crystal & symmetry & system & functional & result & measured \\
\hline
monoclinic In3GaSeS3 & #6 & - & DFT-HSE06 & computed smallest direct gap 2.528 eV & - \\
monoclinic Li2SrI4 & #12 & at the lattice parameters of Li2CaI4 & MS2 & computed smallest direct gap 4.585 eV & - \\
cubic GeSi7 & #215 & under uniaxial strain of +2.4% in the [111] direction & DFT-HSE06 & computed smallest direct gap 0.897 eV & - \\
hexagonal BeZn2STe2 & #186 & (11-20) biaxial strain, ε = -3% & DFT-HSE06 & computed smallest direct gap 1.392 eV; strain-induced change in total energy 16.26 meV/atom; mean in-plane stress σ_∥ (positive = tensile) -3.663 GPa & - \\
monoclinic Ba2LaNbO6 & #12 & - & DFT-HSE06 & computed smallest direct gap 4.718 eV & - \\
tetragonal AgZnAsS4 & #82 & - & revPBE0 & computed smallest direct gap 3.590 eV & - \\
rutile SnO2 & #136 & +3% biaxial strain in (100), no Poisson relaxation & M08-SO & computed smallest direct gap 5.340 eV & SnO2 (P42/mnm): band gap 3.7 eV (n-type) \\
trigonal GaAl2BP4 & #156 & - & DD-r2SCANH & computed smallest direct gap 1.595 eV & - \\